DFT results

When Y$_2$NICl$_2$ (C2/m) is calculated with r2SCAN+rVV10, the net spin moment is 0.00 Bohr magnetons per atom.

When TaSr$_2$N$_3$ (C2/c) is calculated with r2SCANh, the net spin moment is 0.00 Bohr magnetons per atom.

We ran r2SCAN meta-GGA on Sn$_3$Be$_8$PtSi$_4$As$_{16}$ (I-4) and found that its net spin moment is 0.00 Bohr magnetons per atom.

When MnNb8Mo3O32 (P1) is calculated with r2SCAN meta-GGA (remark: the magnetic order is undecided), the net spin moment is 0.02 Bohr magnetons per atom.

When NiTa$_2$Ge (P2$_1$/m) is calculated with r2SCAN meta-GGA, the net spin moment is 0.00 Bohr magnetons per atom.

We ran r2SCAN meta-GGA on InHf$_4$C$_3$ (P6$_3$/mmc) and found that its net spin moment is 0.00 Bohr magnetons per atom.

When WFeNdNaO$_6$ (P2$_1$) is calculated with r2SCAN+U (remark: 4f moments left out), the net spin moment is 0.00 Bohr magnetons per atom.

We ran DFT-LDA on GaRh$_3$Mg$_3$ (I4mm) and found that its net spin moment is 0.00 Bohr magnetons per atom.